DFT results

Within HSE06 ΔSCF on r2SCAN+rVV10 geometries, a surface Hf atom (bonded to 5 O and N, and to O of the adsorbate; 1.2 Å below the adsorbate-free surface's top heavy atom) beside intact adsorbed H2O on monoclinic HfO2(001) after amination, with bridge-bonded NH2 at 3.8 nm⁻² and bridge-bonded OH at 3.8 nm⁻² (surface concentration Γ = 0.95 nm⁻²) (remark: its lab check passed, but had no case like this; the surface is metastable, as it has a lower form; at best metastable, as a reacted form is lower; less sure for a transition metal in a compound) is found to have a Hf 4f7/2 core-level shift with respect to the substrate line of -0.12 eV.